Calculated properties

Crystal, Space group, System, Functional, Remark, Result
rhombohedral Y₈As₄P₃S, No. 166, "neutral As on the P site (As_P), 32-atom cell", r²SCAN, -, mean outward NN displacement Δr around the defect 0.031 Å; largest displacement of a host atom 0.032 Å
tetragonal Ba₂IrO₄, No. 139, -, GGA-PBEsol, -, electronic density of states near the Fermi level (within about 0.4 eV) 0.479 states/eV per atom
tetragonal Cd₂Hg₃Zn₃Te₈, No. 81, "substitutional Al impurity at the Zn site (Al_Zn) (site 2 of 2), 1 in 6", HSE, -, calculated largest eigenvalue gap in the neighborhood of the Fermi level 0.941 eV; calculated occupied-unoccupied gap 0.000 eV
Cu2O, P43212, "(101) surface, 10.5 Å film", r²SCAN, -, average nearest-neighbor distance ⟨d_NN⟩ 1.862 Å; slab thickness between the outermost nuclei 10.11 Å; shortest interatomic distance 1.815 Å
rhombohedral Cd₅SSe₃Te, No. 160, "(112̄0) facet, 4.3 Å film", r²SCAN, -, VBM depth below vacuum 5.94 eV
In8GaSn6, R-3, "(10-11) surface, 13.6 Å film", DFT-LDA, -, electronic density of states near the Fermi level (within about 0.2 eV) 0.440 states/eV per atom
cubic BaAgSn, No. 198, "(001) facet, 7.3 Å film", GGA-PBEsol, doubtful: the gap is so narrow that the bands may be crossed or inverted, calculated smallest valence-to-conduction band gap at the same k-point 0.339 eV
Cu3Au-type Pt₃Sn, -, "(111) facet, 11.6 Å film", HSE, doubtful: it includes the strain energy of another functional's geometry, surface energy γ 1.51 J m-2
orthorhombic Sc₂ZrNiCu₂Al₃, No. 38, "neutral interstitial C (Cᵢ), 36-atom cell", DFT-LDA, -, electronic density of states near the Fermi level (within about 0.4 eV) 0.633 states/eV per atom
hexagonal Ti₄AuC₂As, No. 187, -, GGA-PBEsol, -, electronic density of states near the Fermi level (within about 0.4 eV) 0.625 states/eV per atom
monoclinic SrPSe₃, No. 14, "(110) facet, 9.2 Å film", GGA-PBEsol, -, average nearest-neighbor distance ⟨d_NN⟩ 2.370 Å; slab thickness between the outermost nuclei 8.702 Å; shortest interatomic distance 2.131 Å
monoclinic SnGe₄Si, No. 8, "(010) facet, 6.1 Å film, hydrogen-capped", HSE, -, calculated smallest valence-to-conduction band gap at the same k-point 2.014 eV; surface energy γ relative to the bulk crystal and gas-phase H₂ 0.260 J m-2
hexagonal MnAu₃, No. 194, "(0001) facet, 4.7 Å film", HSE, not the ground state, calculated band gap E_g 0.00 eV
orthorhombic Y₁₅ScSi₁₆, No. 42, -, GGA-PBEsol, -, electronic density of states near the Fermi level (within about 0.4 eV) 0.543 states/eV per atom
TaMoSiC3, P3m1, "N substituting for C (next to 3 Mo and 1 Ta), 1 in 12", r²SCAN+SOC, -, substitution energy -1.53 eV
tetragonal InAlAsSb, No. 115, "neutral Sb on the Al site (Sb_Al), 32-atom cell, from the pure elements", r²SCAN+D4, doubtful: it includes the strain energy of another functional's geometry, E_form 2.07 eV
tetragonal TaW₃, No. 123, "substitutional Nb impurity at the W site (Nb_W) (next to 8 W), 1 in 24", GGA-PBEsol, -, electronic density of states near the Fermi level (within about 0.4 eV) 0.417 states/eV per atom
Hf2Zr6SiCN4, C2, -, PET-MAD-S 1.6 (machine-learned potential), -, heat of formation -1.34 eV per atom
MgTi3C, Pm-3m, "Pb substituting for Mg, 1 in 7", HISS, -, electronic density of states near the Fermi level (within about 0.4 eV) 0.408 states/eV per atom
rhombohedral Pt₃In₄, No. 166, "substitutional Ga impurity at the In site (Ga_In) (7-fold site), 1 in 16", OFR2, -, electronic density of states near the Fermi level (within about 0.4 eV) 0.408 states/eV per atom
orthorhombic ordered Cd₀.₈Hg₀.₂S, No. 44, "(100) facet, 8.3 Å film", DFT-LDA, -, VBM depth below vacuum 6.09 eV
trigonal YScPd₂Ga₂, No. 164, "(112̄0) facet, 4.4 Å film", WC, -, calculated band gap E_g 0.00 eV
cubic Rb₂AgNiF₆, No. 225, "(110) facet, 5.9 Å film", r²SCAN, -, electron affinity (EA) 5.34 eV
beta-TaNO, -, "(110) facet, 10.5 Å film", GGA-PBEsol, -, electron affinity (EA) 3.65 eV